Computed values

IrCo$_{3}$Si$_{4}$ (space group No. 6) was studied in MACE-MPA-0 (machine-learned potential), where its shear modulus (Hill average) equals 80.32 GPa and its Young's modulus (Hill average) equals 209.0 GPa.